Simulation summary

With transition-state theory on optB88-vdW//r2SCAN+rVV10, we obtain for the reaction [C6H5N]H* + Ru(EtCp)2 → [C6H5N]Ru(EtCp)* + EtCpH (Ru(EtCp)2 = bis(ethylcyclopentadienyl)ruthenium) at a full inhibitor layer of aniline (bound by aniline → C6H6N* + H*; 2.7 per nm²) on unpassivated a-Al₂O₃ slab without adsorbates (1.11 nm² cell, gas at 10 Pa) (remark: not checked against measurements; an unconfirmed saddle; one patch of a glass that a learned potential made; the separated products may be too high; with estimated vibrations) a log₁₀ of the net reaction rate per surface site (s⁻¹) at 150 °C, side reactions ignored of -30.4, a log₁₀ of the net reaction rate per surface site (s⁻¹) at 250 °C, side reactions ignored of -22.1 and a log₁₀ of the net reaction rate per surface site (s⁻¹) at 350 °C, side reactions ignored of -18.0.
Calculations on the reaction O-H* + Hf(NMe2)4 → O-Hf(NMe2)3* + HNMe2 (Hf(NMe2)4 = tetrakis(dimethylamido)hafnium) at a full inhibitor layer of 3-hexyne (bound by hexyne → C6H10*; 0.6 per nm²) on disordered RuO₂ on Ru(0001) with an OH density of 3.8 nm⁻² (ruthenium native-oxide model) (1.57 nm² cell, gas at 10 Pa) with transition-state theory on optB88-vdW//r2SCAN+rVV10 (remark: not checked against measurements; an unconfirmed saddle; its electronic state is in doubt; one patch of a glass that a learned potential made; the separated products may be too high; with estimated vibrations) yield a log₁₀ of the net reaction rate per surface site (s⁻¹) at 150 °C, side reactions ignored of 4.1, a log₁₀ of the net reaction rate per surface site (s⁻¹) at 250 °C, side reactions ignored of 4.1 and a log₁₀ of the net reaction rate per surface site (s⁻¹) at 350 °C, side reactions ignored of 4.0.
With transition-state theory on optB88-vdW//r2SCAN+rVV10, we obtain for the reaction N-H* + Ru(C6H6)(chd) → N-Ru(chd)(C6H6·H)* (Ru(C6H6)(chd) = (benzene)(1,3-cyclohexadiene)ruthenium) on OH/NH-covered β-Si₃N₄(0001), with 6.0 OH nm⁻² and 6.0 NH nm⁻² (1.50 nm² cell, gas at 10 Pa) (remark: r2SCAN+rVV10 missed its lab check on sticking probabilities; a lower path may exist; a structure isn't fully relaxed; other bonds change too; the path runs on past a lower product; the product can fall back, so it assumes a further step that takes 1 s; the saddle may be that of another motion; the slab has a lower form; with estimated vibrations) a log₁₀ of the net reaction rate per surface site (s⁻¹) at 150 °C, side reactions ignored of -41.6, a log₁₀ of the net reaction rate per surface site (s⁻¹) at 250 °C, side reactions ignored of -36.6, a log₁₀ of the net reaction rate per surface site (s⁻¹) at 350 °C, side reactions ignored of -33.1 and a log₁₀ of the net reaction rate per surface site (s⁻¹) at 450 °C, side reactions ignored of -30.6.
With transition-state theory on rev-vdW-DF2//r2SCAN+rVV10, we obtain for the reaction O-H* + Zr(NMe2)4 → O-Zr(NMe2)3* + HNMe2 (Zr(NMe2)4 = tetrakis(dimethylamido)zirconium) at a full inhibitor layer of butanethiol (bound by BuSH + OH* → C4H9S* + H2O; 3.0 per nm²) on m-ZrO₂(-111) hydroxylated with 4.5 bridging OH nm⁻² (1.33 nm² cell, gas at 10 Pa) (remark: not checked against measurements; an unconfirmed saddle; other bonds change too; the true top may be higher; with estimated vibrations) a log₁₀ of the net reaction rate per surface site (s⁻¹) at 150 °C, side reactions ignored of -3.1, a log₁₀ of the net reaction rate per surface site (s⁻¹) at 250 °C, side reactions ignored of -4.0 and a log₁₀ of the net reaction rate per surface site (s⁻¹) at 350 °C, side reactions ignored of -4.5.
With transition-state theory on optB88-vdW//r2SCAN+rVV10, we obtain for the reaction [C4H9S]* + CoCp2 → C5H5* + [C4H9S]Co(C5H5) (CoCp2 = bis(cyclopentadienyl)cobalt) at a full inhibitor layer of butanethiol (bound by BuSH → C4H9S* + ½ H2; 5.7 per nm²) on clean (0001) facet of Ru (1.57 nm² cell, gas at 10 Pa) (remark: not checked against measurements; from a constrained structure, not a true saddle; the final products' energy is unknown; with estimated vibrations) a log₁₀ of the net reaction rate per surface site (s⁻¹) at 150 °C, side reactions ignored of -65.7, a log₁₀ of the net reaction rate per surface site (s⁻¹) at 250 °C, side reactions ignored of -53.3 and a log₁₀ of the net reaction rate per surface site (s⁻¹) at 350 °C, side reactions ignored of -44.9.
With transition-state theory on optB88-vdW//r2SCAN+rVV10, we obtain for the reaction Mo(CO)3(cht·H)* + H2 → MoH(CO)3* + cht·H2 on amorphous WO3 with 4.1 OH per nm² (a model of tungsten's native oxide), carrying the product of O-H* + Mo(cht)(CO)3 → O-Mo(CO)3(cht·H)* (1.46 nm² cell, gas at 10 Pa) (remark: not checked against measurements; a higher saddle may lie on the way; one patch of a glass that a learned potential made; other bonds change too; the precursor's own reaction is doubtful) a log₁₀ of the net reaction rate per surface site (s⁻¹) at 150 °C, side reactions ignored of -11.6, a log₁₀ of the net reaction rate per surface site (s⁻¹) at 250 °C, side reactions ignored of -8.9, a log₁₀ of the net reaction rate per surface site (s⁻¹) at 350 °C, side reactions ignored of -7.1 and a log₁₀ of the net reaction rate per surface site (s⁻¹) at 450 °C, side reactions ignored of -5.7.
With transition-state theory on ωB97M-V//r2SCAN+rVV10, we obtain for the reaction O-H* + Hf(NMe2)4 → O-Hf(NMe2)3* + HNMe2 (Hf(NMe2)4 = tetrakis(dimethylamido)hafnium) at a full inhibitor layer of isopropanol (bound by iPrOH + OH* → C3H7O* + H2O; 5.0 per nm²) on non-crystalline HfO₂ with 6.7 surface OH groups per square nanometer (1.19 nm² cell, gas at 10 Pa) (remark: not checked against measurements; from a constrained structure, not a true saddle; one patch of a glass that a learned potential made; the final products' energy is unknown; with estimated vibrations) a log₁₀ of the net reaction rate per surface site (s⁻¹) at 150 °C, side reactions ignored of -49.2, a log₁₀ of the net reaction rate per surface site (s⁻¹) at 250 °C, side reactions ignored of -40.9 and a log₁₀ of the net reaction rate per surface site (s⁻¹) at 350 °C, side reactions ignored of -35.2.
Calculations on the reaction [C6H6N]* + Ru(cymene)(chd) → [C6H6N]Ru(cymene)* + chd (Ru(cymene)(chd) = (1,3-cyclohexadiene)(p-cymene)ruthenium) at a full inhibitor layer of aniline (bound by aniline → C6H6N* + ½ H2; 4.5 per nm²) on clean TiN (100) facet (1.78 nm² cell, gas at 10 Pa) with transition-state theory on r2SCAN+rVV10 (remark: not checked against measurements; from a constrained structure, not a true saddle; the final products' energy is unknown; with estimated vibrations) yield a log₁₀ of the net reaction rate per surface site (s⁻¹) at 150 °C, side reactions ignored of -71.5, a log₁₀ of the net reaction rate per surface site (s⁻¹) at 250 °C, side reactions ignored of -58.3 and a log₁₀ of the net reaction rate per surface site (s⁻¹) at 350 °C, side reactions ignored of -49.3.